First-principles data

[r2SCAN+rVV10] 1L-TaOF2 in the NbOI2-type phase, in a form with no polar shift, on the polar form's lattice (remark: not checked against measurements; it has no polar well): energy relative to the polar form = 0.0 meV per 8-atom cell
[DFT (r2SCAN)] single layer of NbOI2-structured TaOClBr with Cl and Br alternating on the bridging sites and the metal atoms paired across Cl, in a form with the metals paired across the other halogen, from a polar start, on its own relaxed lattice (remark: not checked against measurements; it has no polar well): energy relative to the polar form = -3.59 meV per 8-atom cell
[r2SCAN+rVV10] 1L-HfOF2 in the NbOI2-type phase, lowest form kept from a search in a 1×2 cell, on the polar form's lattice, space group Pmma (remark: not checked against measurements; it has no polar well; only roughly relaxed, and may have returned to the polar or another known form): energy relative to the polar form = -162.00 meV per 8-atom cell, magnitude of the electrostatic potential step across it = 0.00 V, thickness between its outer atomic planes = 3.57 Å
[r2SCAN+rVV10] 1L-TaOBr2 in the NbOI2-type phase, in a form with no polar shift, on its own relaxed lattice (remark: not checked against measurements; it has no polar well): energy relative to the polar form = 0.0 meV per 8-atom cell
[r2SCAN+rVV10] single layer of NbOI2-structured TaOFCl with Cl and F alternating on the bridging sites and the metal atoms paired across Cl, in a form with the metals paired across the other halogen, from a polar start, on its own relaxed lattice (remark: not checked against measurements; it has no polar well): energy relative to the polar form = 755.05 meV per 8-atom cell
[DFT (r2SCAN)] single-layer NbOI2-type NbOClI with Cl up and I down, in a form with the cell's two metals shifted opposite ways, on the polar form's lattice (remark: not checked against measurements): energy relative to the polar form = 5.4 meV per 8-atom cell